amorphous InGaZnO4 of low density (5.53 g/cm³), In atom (bonded to 5 O at 2.04 to 2.24 Å), defect-free, quenched sample 4
functional: LAK on r2SCAN geometries
remark: such values missed their lab check, which had only other elements; a learned potential made the glass; the sign means little, as η is near 1
QCC C_Q for In-115: -379 MHz